Simulation summary

Calculations on InAl2As3 (space group Cmc21) with r2SCAN meta-GGA yield a bulk modulus of 70 GPa.
Calculations on CsY10O10 (space group I4/mmm) with r²SCAN+rVV10 yield a magnetic moment of 0.00 μB per atom.
Calculations on a (0001)-oriented surface of Ti2Au2C (space group P-3m1) (slab: large) with BEEF-vdW, on RPBE's structures yield an adsorption energy of F by BEEF-vdW of 0.23 eV.
With r2SCAN meta-GGA, we obtain for Zr4C3S (space group P63/mmc) a density of 6.27 g/cm³, an energy above competing phases of 12 meV/atom, a cohesive energy of 7.34 eV/atom and a states at Fermi level of 0.23 per eV per atom.
With r²SCAN+rVV10, we obtain for GdAgHg4Cd6Te6Se6 (space group P1) a density of 6.52 g/cm³, an energy above competing phases of 112 meV/atom and a cohesive energy of 2.58 eV/atom.
With r²SCANh, we obtain for InGaF4 (space group Pnma) a calculated least direct gap of 2.87 eV, a density of 5.01 g/cm³ and an energy above competing phases of 3 meV/atom.
Calculations on TiPt6In2 (space group P-3m1) with r2SCAN meta-GGA yield a shear modulus of 76 GPa and a Young's modulus of 200 GPa.
With HSE06 hybrid DFT, we obtain for BaSrMg2Ta2N6 (space group P2/c) a calculated band gap of 2.85 eV.
Calculations on NaMg3Ga3Te8 (space group P-4) with r2SCAN meta-GGA yield a formation energy of -0.73 eV per atom.
Calculations on TlTa6S4 (space group Pmc21) with r2SCAN meta-GGA yield a calculated band gap of 0.00 eV.
Calculations on the (0001) surface of AlTe (space group P-6m2) with HSE06, as a correction to r²SCAN+rVV10 yield an ionisation energy by HSE06 of 4.78 eV and an electron affinity by HSE06 of 3.56 eV.
With r²SCAN+rVV10, we obtain for NaTlF4 (space group I41/amd) a volume of 12.7 Å³ per atom.
Calculations on Mg8Cd7PbSn16P32 (space group P-4) with HSEsol yield a formation energy of -0.23 eV per atom.
Calculations on PbCu12Be5Ge6Se24 (space group C2) with r2SCAN meta-GGA yield a density of 5.50 g/cm³, an energy above competing phases of 56 meV/atom and a cohesive energy of 3.57 eV/atom.
With r2SCAN meta-GGA, we obtain for CaRuAl (space group Imma) a bulk modulus of 97 GPa.
Calculations on YPt4Zn (space group F-43m) with GGA-PBEsol yield a magnetic moment of 0.00 μB per atom.
With r²SCAN+rVV10, we obtain for the (010) surface of LiSn2O3(OH)3 (space group Pnma) an ionization energy of 7.76 eV.
With r2SCAN meta-GGA, we obtain for V3W13SnAs (space group I4mm) a shear modulus of 111 GPa and a Young's modulus of 284 GPa.
With HSE06 hybrid DFT, we obtain for Al8V7SiO28 (space group P1) a calculated band gap of 2.37 eV.
Calculations on Ca5Mg4Si4 (space group I4/m) with r2SCAN meta-GGA yield a shear modulus of 33 GPa and a Young's modulus of 81 GPa.
With r2SCAN meta-GGA, we obtain for Sc2NiSb2 (space group P-4m2) a density of 6.00 g/cm³, an energy above competing phases of 48 meV/atom, a cohesive energy of 4.55 eV/atom and a states at Fermi level of 0.16 per eV per atom.
Calculations on CoTe (space group R3m) with r2SCAN meta-GGA yield a volume of 19.2 Å³ per atom.
With r²SCAN+D4, we obtain for Ti3P2SI (space group P3m1) a calculated band gap of 0.00 eV.
Calculations on Ta2Fe2Ru3 (space group I4/mmm) with r2SCAN meta-GGA yield a largest atomic moment of 3.20 μB, a magnetisation of 0.84 T, a size of the spin polarisation at Fermi level of 12 % and a lead of parallel spins over the best other order of 15 meV per magnetic atom.